MACE-MPA-0 (machine-learned potential) run on HfTiNi4Si4 [Cmmm, no. 65] finished: GH = 78.80 GPa, Young's modulus (Voigt–Reuss–Hill average) = 203.9 GPa, isotropic Poisson ratio (VRH) = 0.294, polycrystalline longitudinal sound velocity = 6.160 km/s, shear sound speed (polycrystalline) = 3.328 km/s, Debye characteristic temperature from elastic data = 465.8 K
PET-OMAD-S (machine-learned potential) run on Au2Cu3 [C2/m, no. 12] finished: GH = 33.66 GPa, Young's modulus (Voigt–Reuss–Hill average) = 94.17 GPa, energy per atom referenced to the R-3m structure = -74.94 meV/atom, isotropic Poisson ratio (VRH) = 0.399, polycrystalline longitudinal sound velocity = 3.757 km/s, shear sound speed (polycrystalline) = 1.542 km/s
DFT (r2SCAN) run on Y3SnN [Pm-3m, no. 221] finished: GH = 65.07 GPa, Young's modulus (Voigt–Reuss–Hill average) = 159.2 GPa, stiffness matrix element C11 = 186.7 GPa, stiffness matrix element C12 = 50.23 GPa, stiffness matrix element C44 = 63.04 GPa, isotropic Poisson ratio (VRH) = 0.223
MACE-MPA-0 (machine-learned potential) run on FeCo3B4 [Pmm2, no. 25] finished: GH = 129.8 GPa, Young's modulus (Voigt–Reuss–Hill average) = 331.1 GPa, isotropic Poisson ratio (VRH) = 0.276, polycrystalline longitudinal sound velocity = 7.572 km/s, shear sound speed (polycrystalline) = 4.215 km/s, Debye characteristic temperature from elastic data = 703.5 K
PET-OMat-S (machine-learned potential) run on Cr7Ge [I4/mmm, no. 139] finished: GH = 100.4 GPa, Young's modulus (Voigt–Reuss–Hill average) = 242.4 GPa, stiffness matrix element C11 = 270.2 GPa, stiffness matrix element C12 = 74.17 GPa, stiffness matrix element C13 = 72.04 GPa, stiffness matrix element C33 = 263.2 GPa
PET-OMat-S (machine-learned potential) run on RbCoC4O4 [I-4, no. 82] finished: GH = 6.65 GPa, Young's modulus (Voigt–Reuss–Hill average) = 14.25 GPa, stiffness matrix element C11 = 31.97 GPa, stiffness matrix element C12 = -8.08 GPa, stiffness matrix element C13 = 3.24 GPa, stiffness matrix element C33 = 3.95 GPa
SevenNet-l3i5 (machine-learned potential) run on La2CoIr3B4C2 [C222, no. 21] finished: GH = 62.49 GPa, Young's modulus (Voigt–Reuss–Hill average) = 170.9 GPa, isotropic Poisson ratio (VRH) = 0.367, polycrystalline longitudinal sound velocity = 5.326 km/s, shear sound speed (polycrystalline) = 2.439 km/s, Debye characteristic temperature from elastic data = 348.8 K
PET-OMat-S (machine-learned potential) run on LaFeO3 [Imma, no. 74] finished: GH = 71.47 GPa, Young's modulus (Voigt–Reuss–Hill average) = 185.7 GPa, isotropic Poisson ratio (VRH) = 0.299, polycrystalline longitudinal sound velocity = 6.225 km/s, shear sound speed (polycrystalline) = 3.332 km/s, Debye characteristic temperature from elastic data = 477.1 K [experimental value: LaFeO3 (Pnma): Young's modulus 213 GPa (ceramic)]
MACE-MPA-0 (machine-learned potential) run on Zr2Au2C [R-3m, no. 166] finished: GH = 48.31 GPa, Young's modulus (Voigt–Reuss–Hill average) = 128.4 GPa, stiffness matrix element C11 = 184.2 GPa, stiffness matrix element C12 = 78.08 GPa, stiffness matrix element C13 = 97.59 GPa, stiffness matrix element C33 = 216.6 GPa
MACE-MPA-0 (machine-learned potential) run on ScPt5As [P4/mmm, no. 123] finished: GH = 64.93 GPa, Young's modulus (Voigt–Reuss–Hill average) = 175.0 GPa, stiffness matrix element C11 = 259.2 GPa, stiffness matrix element C12 = 167.7 GPa, stiffness matrix element C13 = 149.4 GPa, stiffness matrix element C33 = 274.2 GPa
PET-OMAD-S (machine-learned potential) run on Cu2CdSnSe3Te [Amm2, no. 38] finished: GH = 18.77 GPa, Young's modulus (Voigt–Reuss–Hill average) = 50.65 GPa, maximum zone-centre vibrational frequency of the computational cell = 219.3 cm^-1, configurational energy (Cm ordering taken as zero) = 6.303 meV/atom, isotropic Poisson ratio (VRH) = 0.349, polycrystalline longitudinal sound velocity = 3.701 km/s
DFT (r2SCAN) run on InAl3PAs3 [P3m1, no. 156] finished: GH = 40.65 GPa, Young's modulus (Voigt–Reuss–Hill average) = 103.1 GPa, stiffness matrix element C11 = 132.4 GPa, stiffness matrix element C12 = 49.89 GPa, stiffness matrix element C13 = 35.81 GPa
PET-OMat-S (machine-learned potential) run on Hf3Co4Ga [P4/mmm, no. 123] finished: GH = 65.20 GPa, Young's modulus (Voigt–Reuss–Hill average) = 170.2 GPa, stiffness matrix element C11 = 227.7 GPa, stiffness matrix element C12 = 96.70 GPa, stiffness matrix element C13 = 107.5 GPa, stiffness matrix element C33 = 235.6 GPa
MACE-MPA-0 (machine-learned potential) run on MoO2 [Pa-3, no. 205] finished: GH = 88.64 GPa, Young's modulus (Voigt–Reuss–Hill average) = 237.5 GPa, stiffness matrix element C11 = 353.5 GPa, stiffness matrix element C12 = 193.6 GPa, stiffness matrix element C44 = 94.95 GPa, isotropic Poisson ratio (VRH) = 0.340
MACE-MPA-0 (machine-learned potential) run on TaRh3 [I4/mmm] finished: GH = 126.6 GPa, Young's modulus (Voigt–Reuss–Hill average) = 327.8 GPa, stiffness matrix element C11 = 389.9 GPa, stiffness matrix element C12 = 221.7 GPa, stiffness matrix element C13 = 198.5 GPa, stiffness matrix element C33 = 376.0 GPa
PET-OMat-S (machine-learned potential) run on ZrTa5Si4 [P4/m, no. 83] finished: GH = 110.2 GPa, Young's modulus (Voigt–Reuss–Hill average) = 277.6 GPa, stiffness matrix element C11 = 339.7 GPa, stiffness matrix element C12 = 113.7 GPa, stiffness matrix element C13 = 131.2 GPa, stiffness matrix element C33 = 301.4 GPa
PET-MAD-S 1.6 (machine-learned potential) run on Zr3TiC2Pb2 [P3m1, no. 156] finished: GH = 73.43 GPa, Young's modulus (Voigt–Reuss–Hill average) = 176.4 GPa, stiffness matrix element C11 = 199.2 GPa, stiffness matrix element C12 = 50.69 GPa, stiffness matrix element C13 = 48.10 GPa, stiffness matrix element C33 = 194.5 GPa
MACE-MPA-0 (machine-learned potential) run on Nb2Si3C5 [I-4m2, no. 119] finished: GH = 63.28 GPa, Young's modulus (Voigt–Reuss–Hill average) = 170.4 GPa, stiffness matrix element C11 = 322.9 GPa, stiffness matrix element C12 = 70.95 GPa, stiffness matrix element C13 = 147.9 GPa, stiffness matrix element C33 = 284.4 GPa
PET-OMat-S (machine-learned potential) run on VAl4 [I4/m] finished: GH = 47.65 GPa, Young's modulus (Voigt–Reuss–Hill average) = 122.9 GPa, stiffness matrix element C11 = 136.0 GPa, stiffness matrix element C12 = 72.11 GPa, stiffness matrix element C13 = 79.74 GPa, stiffness matrix element C33 = 142.6 GPa
DFT-PBEsol run on MgHg2STe2 [P3m1, no. 156] finished: GH = 14.12 GPa, Young's modulus (Voigt–Reuss–Hill average) = 38.18 GPa, stiffness matrix element C11 = 68.37 GPa, stiffness matrix element C12 = 34.56 GPa, stiffness matrix element C13 = 28.42 GPa, stiffness matrix element C33 = 68.71 GPa
Stillinger-Weber (force field) run on CdZn2Te3 [P3m1, no. 156] finished: GH = 20.64 GPa, Young's modulus (Voigt–Reuss–Hill average) = 54.40 GPa, stiffness matrix element C11 = 84.83 GPa, stiffness matrix element C12 = 37.77 GPa, stiffness matrix element C13 = 32.15 GPa, stiffness matrix element C33 = 75.86 GPa
DFT-PBEsol run on Sn7S5Se2 [C2/m, no. 12] finished: GH = 31.34 GPa, Young's modulus (Voigt–Reuss–Hill average) = 79.89 GPa, isotropic Poisson ratio (VRH) = 0.275, polycrystalline longitudinal sound velocity = 4.250 km/s, shear sound speed (polycrystalline) = 2.369 km/s, Debye characteristic temperature from elastic data = 270.7 K
PET-OMat-S+D3(BJ) (machine-learned potential) run on GaAl4As2Sb3 [I-4m2, no. 119] finished: GH = 31.70 GPa, Young's modulus (Voigt–Reuss–Hill average) = 80.71 GPa, stiffness matrix element C11 = 108.7 GPa, stiffness matrix element C12 = 25.34 GPa, stiffness matrix element C13 = 44.65 GPa, stiffness matrix element C33 = 86.41 GPa
MACE-MPA-0 (machine-learned potential) run on CdAlNO [Pmc21, no. 26] finished: GH = 47.50 GPa, Young's modulus (Voigt–Reuss–Hill average) = 126.5 GPa, isotropic Poisson ratio (VRH) = 0.331, polycrystalline longitudinal sound velocity = 5.916 km/s, shear sound speed (polycrystalline) = 2.972 km/s, Debye characteristic temperature from elastic data = 421.2 K
PET-OMAD-S (machine-learned potential) run on Pd3Au2Sn3 [R-3m] finished: GH = 25.05 GPa, Young's modulus (Voigt–Reuss–Hill average) = 70.03 GPa, stiffness matrix element C11 = 122.3 GPa, stiffness matrix element C12 = 91.30 GPa, stiffness matrix element C13 = 112.6 GPa, stiffness matrix element C33 = 222.9 GPa
SevenNet-l3i5 (machine-learned potential) run on ScVTa2O8 [P2] finished: GH = 57.40 GPa, Young's modulus (Voigt–Reuss–Hill average) = 156.3 GPa, isotropic Poisson ratio (VRH) = 0.361, polycrystalline longitudinal sound velocity = 6.179 km/s, shear sound speed (polycrystalline) = 2.879 km/s, Debye characteristic temperature from elastic data = 425.1 K
SevenNet-0 (machine-learned potential) run on YGaCl6 [R-3, no. 148], lattice fixed to that of BiGaCl6 finished: GH = 12.50 GPa, Young's modulus (Voigt–Reuss–Hill average) = 24.77 GPa, stiffness matrix element C11 = 23.44 GPa, stiffness matrix element C12 = -7.83 GPa, stiffness matrix element C13 = 3.77 GPa, stiffness matrix element C33 = 33.76 GPa
PET-OMAD-S (machine-learned potential) run on SnPb6Si [Amm2, no. 38] finished: GH = 7.18 GPa, Young's modulus (Voigt–Reuss–Hill average) = 20.22 GPa, isotropic Poisson ratio (VRH) = 0.408, polycrystalline longitudinal sound velocity = 2.123 km/s, shear sound speed (polycrystalline) = 0.835 km/s, Debye characteristic temperature from elastic data = 92.76 K
DFT (r2SCAN) run on InAl3NAs3 [Pmm2, no. 25] finished: GH = 45.31 GPa, Young's modulus (Voigt–Reuss–Hill average) = 115.8 GPa, isotropic Poisson ratio (VRH) = 0.277, estimated Vickers hardness (empirical correlation) = 6.842 GPa, polycrystalline longitudinal sound velocity = 5.704 km/s
PET-OMAD-S+D3(BJ) (machine-learned potential) run on ZnBi2Te [R3m] finished: GH = 15.28 GPa, Young's modulus (Voigt–Reuss–Hill average) = 40.67 GPa, stiffness matrix element C11 = 59.90 GPa, stiffness matrix element C12 = 31.25 GPa, stiffness matrix element C13 = 27.10 GPa, stiffness matrix element C33 = 70.29 GPa
PET-OMat-S (machine-learned potential) run on Pb2ZnSeTe2 [I4/mmm, no. 139] finished: GH = 14.59 GPa, Young's modulus (Voigt–Reuss–Hill average) = 36.10 GPa, stiffness matrix element C11 = 44.30 GPa, stiffness matrix element C12 = 26.59 GPa, stiffness matrix element C13 = 3.40 GPa, stiffness matrix element C33 = 52.16 GPa
MACE-MPA-0 (machine-learned potential) run on Hf2ReMn3 [R-3m, no. 166] finished: GH = 55.12 GPa, Young's modulus (Voigt–Reuss–Hill average) = 151.2 GPa, stiffness matrix element C11 = 277.8 GPa, stiffness matrix element C12 = 154.8 GPa, stiffness matrix element C13 = 150.1 GPa, stiffness matrix element C33 = 303.0 GPa